Calculated properties

formula, symmetry, case, functional, remark, result
bare Mo(110) surface, -, "reaction MoO2(acac)2 → C10H13MoO6* + H* (by C-H scission; MoO2(acac)2 = bis(acetylacetonato)dioxomolybdenum) at a full inhibitor layer of bis(dimethylamino)dimethylsilane (bound by SiMe2(NMe2)2 → SiC6H17N2* + ½ H2; 2.0 per nm²), 1.54 nm² supercell, gas pressure 10 Pa", transition-state theory on optB88-vdW//r2SCAN+rVV10, "not checked against measurements; the adsorbed precursor is ionized, so this holds only at about one per cell; the inhibitors move aside, over an unknown barrier; with estimated vibrations", Arrhenius activation energy of the reaction from the adsorbed state (250 °C) 0.81 eV; log10 of the rate constant of the reaction from the adsorbed state in s⁻¹ (250 °C) 1.6
amorphous HfO₂ with 6.7 OH per 100 Å² of surface, -, "(cyclopentadienyl)tris(dimethylamido)hafnium adsorbed on a full inhibitor layer of benzenethiol (bound by PhSH + OH* → C6H5S* + H2O; 4.2 per nm²), 1.19 nm² supercell, gas pressure 10 Pa", transition-state theory on r2SCAN+rVV10, not checked against measurements; one patch of a glass that a learned potential made; with estimated vibrations, "log10 of the equilibrium fractional coverage by the intact molecule, ignoring reactions (250 °C) -8.2"
"P-substituted Al₃Ti(110) (Al-terminated, one Al → P, site depth 4.0 Å)", -, -, BEEF-vdW on rescaled rev-vdW-DF2 geometries, the same calculation in rev-vdW-DF2 missed its lab check on pure metals, "substitution energy (P taken from gaseous PH3 minus 3/2 H2, Al returned to solid Al) -0.76 eV"
InGaZnO4, P2/m, "Fe migration by the interstitial mechanism, with its cations ordered, path: the lowest for long-range travel along one line, charge +3", DFT (PBEsol), the supercell may bias an open shell's anisotropy; not checked against measurements, slope of the migration barrier with tensile biaxial strain in the (001) plane -38 meV/%; slope of the migration barrier with tensile strain under uniaxial stress along [100] -40 meV/%
the reaction H2* → 2 H* on Ir(111) precovered with 1.2 (EtCp) per nm², -, 1.61 nm² cell, harmonic transition-state theory on r2SCAN+rVV10//rev-vdW-DF2, the same calculation in rev-vdW-DF2 missed its lab check on clean surfaces' barriers; the saddle is mainly another motion than the bond's breaking, "log10 of the forward rate constant in s⁻¹ (200 °C) 11.7; log10 of the forward rate constant in s⁻¹ (300 °C) 11.8; log10 of the forward rate constant in s⁻¹ (400 °C) 11.9; log10 of the backward rate constant in s⁻¹ (300 °C, per site at unit coverages) 6.3; log10 of the reaction probability per collision from the gas (300 °C, if the layer doesn't block it) -0.4"
gas-phase ion-pair formation e⁻ + AlMe(SiMe3) → Al(SiMe3)⁺ + CH3⁻ + e⁻, -, -, ωB97M-V//ωB97X-D3(BJ), not checked against measurements, thermochemical threshold energy at 0 K 8.56 eV
Mg at the coincidence-site-lattice interface Ru(0001)/β-Si₃N₄(0001), -, "solute coverage 1 atom per 1.58 nm², 25:3 coincidence cell, 30° rotation, Si₃N₄ strained 2.6% and 2.6%", DFT (PBEsol), "the same calculation in r2SCAN missed its lab check; an idealized interface, with no sites tried inside the Si3N4; includes a transfer of charge that parted faces wouldn't have", Rice-Wang change in the work of separation per solute atom (negative if embrittling) (solute on the Si3N4 fracture surface) 0.02 eV
"bare NiSi(010), in the setting Pnma, whose b is the shortest axis", -, "reaction [C4H9S]* + HfCl4 → Cl* + [C4H9S]HfCl3* at a full inhibitor layer of butanethiol (bound by BuSH → C4H9S* + H*; 4.4 per nm²), 1.13 nm² cell", r2SCAN+rVV10, not checked against measurements; the slab has a lower form, transition-state energy (relative to the separated reactants) 0.04 eV; activation barrier (from the adsorbed state) 0.66 eV
F_O defect in a-Ga-Zn-O (Ga/Zn = 1/1), -, in place of an O atom that had two Ga neighbors at 1.84 and 1.86 Å and one Zn neighbor at 1.94 Å, DD-PBE0, a learned potential made the glass; not checked against measurements; one site in one model, transition level below conduction band (+1/-1) 0.11 eV
amorphous 1:2:1 indium-gallium-zinc oxide, -, "Ga atom (bonded to 5 O at 1.86 to 2.06 Å), no defects, quench #1", LAK on r2SCAN geometries, such values missed their lab check; a learned potential made the glass, quadrupole coupling C_Q of ⁷¹Ga -11.2 MHz
ligand-exchange pathway from Ir(CH₂CHCH₂)(CO)₃ + Al(CH₃)₃ to Ir(CH₃)(CO)₃ + Al(CH₂CHCH₂)(CH₃)₂ in the gas phase, -, -, r2SCAN-D4//ωB97X-D3(BJ), not checked against measurements, reaction enthalpy at 298 K 43.9 kJ/mol
fourth transition state in the aqueous cleavage of the Si-Si bond of SiH-Si across the dimer of a nine-atom cage cut from Si(100) and capped with H (a cluster model of silicon) by F⁻, -, "3 further explicit waters, etchant at 1 mol/L, associative path; at this point: H transfer", B3LYP-D4/C-PCM, -, Si-Si distance (bond to the leaving group) 4.298 Å; magnitude of the imaginary frequency 994 cm-1
SiMeCl3 adsorbed on bare NiAl(110), -, "intact molecule, surface coverage 1.08 nm^-2", r2SCAN+rVV10, "at best metastable, as a reacted form is lower in r2SCAN+rVV10", deformation energy of the surface 0.00 eV; deformation energy of the adsorbate 0.00 eV; interaction energy of the deformed adsorbate and surface -0.39 eV; nonlocal dispersion term of the adsorption energy -0.29 eV
electron-attachment-induced fragmentation of vapor-phase PtI₄ into PtI₃⁻ and neutral I, -, -, r2SCAN-D4//ωB97X-D3(BJ), not checked against measurements, thermochemical threshold energy at 0 K -2.18 eV
HF attack on a Ga(OH)₂(H₂O)-SbH₂ cluster representing GaSb with Ga–Sb bond rupture in aqueous medium, -, "with 3 extra explicit water molecules and 1 M etchant, route where the new group first attaches to the metal", B3LYP-D4/C-PCM, "this method missed its lab check; the metal has fewer neighbors than in many solids, so may react far more easily than its film; the metal may hold too few waters; ωB97M-V's barriers on metals are below measured ones", Gibbs energy rise at 25 °C (between the two points that set ωB97M-V's barrier) 119.2 kJ/mol
diamond cubic silicon, Fd3̄m, "Sn–Fe defect pair (Sn(Si)–Feᵢ), charge +1, spin 3/2, about C2v symmetry, nucleus: Si with 4 Si at 2.35 to 2.39 Å and 1 Fe at 2.79 Å, 2.79 Å from the atom with the most spin", hybrid DFT (HSE06), the isotropic part lacks core polarization, isotropic ²⁹Si hyperfine coupling a -3.52 MHz; axial ²⁹Si hyperfine coupling b (A∥ = a + 2b) 0.78 MHz